DFT results

Ti<sub>4</sub>S<sub>2</sub>Se<sub>5</sub>Te (space group P3m1, trigonal) | HSE06+D3(BJ) (remark: doubtful: it includes the strain energy of another functional's geometry) | formation energy per atom -1.28 eV atom⁻¹
Cu<sub>2</sub>GeSeTe<sub>2</sub> (space group Cmc2<sub>1</sub>, orthorhombic) | PBEsol | formation energy per atom -0.08 eV atom⁻¹